Computed values

compound & symmetry & case & method & remark & surface energy σ [J/m2] \\
\hline
Li2Ti3Pd2AuIn3 & P3m1 & (01-13) surface & r2SCAN & may be polar & 1.45 \\
AlCo$_4$Mn$_2$Si(01$\bar{1}$5) & No. 166 & - & r2SCAN & - & 2.63 \\
ZnCdSb$_4$(103) & No. 19 & - & r2SCAN & perhaps lowered by a distortion & 0.39 \\
MnNi4Ga3 & R-3m & (01-18) surface & r2SCAN & - & 1.42 \\
AlIn$_7$Sb$_8$(311) & No. 216 & - & r2SCAN+rVV10 & - & 0.65 \\
Fr2GeO3 & C2/m & (11-1) surface & r2SCAN & - & 0.19 \\
Tc$_3$Ge(21$\bar{3}$0) & No. 194 & - & r2SCAN & - & 1.77 \\
Si$_3$C$_2$S$_2$(118) & No. 115 & - & r2SCAN+D4 & - & 1.66 \\
Cd$_3$PbNaKO$_6$(11$\bar{2}$4) & No. 151 & - & r2SCAN & - & 0.60 \\
cubic perovskite TaKO$_3$(310) & - & - & r2SCAN & - & 1.06 \\
olivine Fe$_2$GeS$_4$(121) & - & - & r2SCAN & - & 0.43 \\
SnAl$_4$Sb$_2$Se(101) & No. 121 & - & r2SCAN & - & 0.65 \\
Ga$_4$ZnTaHfSi(101) & No. 25 & - & r2SCAN & - & 1.59 \\
CdSbP(112) & No. 76 & - & r2SCAN & may be polar & 0.43 \\
BaSbO$_3$(331) & No. 225 & - & r2SCAN & - & 0.48 \\
InGaSiSe2 & P3m1 & (0001) surface & r2SCAN+rVV10 & - & 0.13 \\
GaZn$_4$Cu$_3$Ni$_2$(111) & No. 123 & no spin & r2SCAN & perhaps lowered by a distortion & 1.46 \\
AlLiO$_2$(101) & No. 62 & - & r2SCAN+rVV10 & - & 1.33 \\
pyrite-type RhTe$_2$(110) & - & - & r2SCAN+rVV10 & - & 0.78 \\
TcMo$_2$Si(110) & No. 131 & - & r2SCAN & - & 2.42 \\
NiGe & P6/mmm & (0001) surface, no spin & r2SCAN & - & 0.87 \\
W$_2$HfMg$_4$O$_{12}$(0001) & No. 148 & - & r2SCAN & - & 0.84 \\
HgGe$_5$Si$_2$SbAs(11$\bar{2}$0) & No. 156 & - & r2SCAN & - & 0.94 \\
Bi$_3$Sn$_4$(100) & No. 220 & - & r2SCAN+rVV10 & - & 0.46 \\